We ran TASK on r2SCAN+rVV10 geometries on a shorted capacitor of polar (Pca21) Hf0.5Zr0.5O2 (111) between N-ended WN(0001) electrodes (6 cation planes thick, ordered alloy, NiAs-type WN strained to fit the film, abrupt single-domain model, polarization counted from cubic fluorite) (remark: not checked against measurements; an electrode reconstructed) and found that its through-thickness electric field in the film (positive along P, negative against it) is 4.3 MV/cm.